First-principles data

| Compound | Functional | Remark | Reaction energy (each species adsorbed separately) [eV] |
|---|---|---|---|
| (CH₃)₃CNH(ads) → (CH₃)₃CN(ads) + H(ads) on the Mo(321) surface | RPBE//rev-vdW-DF2 | not checked against measurements | -0.32 |
| CH₃C(C)CC(CH₃)CHO + O → CH₃C(C)CC(CH₃)CO + OH reaction with all species adsorbed on Ru(101̄1) | r2SCAN+rVV10//rev-vdW-DF2 | not checked against measurements | 0.05 |